palladium ruthenium silicide (PdRuSi$_2$) (P2$_1$/m), under biaxial strain of +2% in the (001) plane by PBE → mean atomic volume 14.6 Å³ per atom
cesium cobalt manganese fluoride (CsCoMnF$_6$) (Imma) by PBE+U → mean atomic volume 16.5 Å³ per atom